Calculated properties

HSEsol predicts that K4Ac7Cl25 (Pm) has a volume of 28.8 Å³/atom.